Calculated properties

PBEsol predicts that AlGa2N3 in Imm2, no. 44 (+1.5% biaxial strain in the (001) plane, other dimensions held) has an average nearest-neighbour interatomic distance of 1.929 Å, a smallest first-neighbour distance of gallium of 1.966 Å and a longest Ga bond length in the first coordination shell of 1.974 Å.
PBE predicts that thortveitite (Sc2Si2O7) in C2/m (+2% biaxial strain in the (001) plane, other dimensions held) has an average nearest-neighbour interatomic distance of 1.740 Å, a smallest first-neighbour distance of scandium of 2.138 Å and a longest Sc bond length in the first coordination shell of 2.256 Å.
PBEsol gives PtRu3GeSi3 in Pm, no. 6 (on the lattice of PtNi3GeSi3) an average nearest-neighbour interatomic distance of 2.362 Å and an average Ru-site bond length (10 nearest neighbors) of 2.536 Å.
r2SCAN gives Ag2Cu3 in R-3m, no. 166 (+2.25% shear strain between [1-100] and [0001]) an average nearest-neighbour interatomic distance of 2.571 Å, a smallest first-neighbour distance of silver of 2.702 Å and a longest Ag bond length in the first coordination shell of 3.009 Å.
PBE predicts that Zr3Ag4Ge2 in P-62m, no. 189 (-3% biaxial strain in the (0001) plane, other dimensions held) has an average nearest-neighbour interatomic distance of 2.657 Å, a smallest first-neighbour distance of germanium of 2.549 Å and a longest Ge bond length in the first coordination shell of 2.863 Å.
PBE predicts that gamma-CuI in F-43m (+2% biaxial strain in the (111) plane, other dimensions held) has an average nearest-neighbour interatomic distance of 2.672 Å, a smallest first-neighbour distance of iodine of 2.672 Å and a longest I bond length in the first coordination shell of 2.684 Å.
PBE predicts that ZrTi3Si4 in Pm, no. 6 (+1.8% shear strain between [100] and [010]) has an average nearest-neighbour interatomic distance of 2.506 Å, a smallest first-neighbour distance of zirconium of 2.639 Å and a longest Zr bond length in the first coordination shell of 2.874 Å.
PBE gives wurtzite BP in P63mc (+3% uniaxial strain along [11-20], other dimensions held) an average nearest-neighbour interatomic distance of 1.970 Å, a smallest first-neighbour distance of boron of 1.970 Å and a longest B bond length in the first coordination shell of 1.996 Å.